Within r2SCAN+rVV10, a regular Si-Si bond near the interface of Si4O5N2 on Si(001) (1.0 Å into the Si from interface 1, total charge 0, reaction: Si-Si + H2S → Si-SH + H-Si) (remark: one path at one site in one model; not checked against measurements) is found to have an energy of the initial state relative to the neutral site alone and H2S in the gas of -0.38 eV, an energy of the transition state relative to the neutral site alone and H2S in the gas of 1.22 eV and an energy of the final state relative to the neutral site alone and H2S in the gas of 0.26 eV.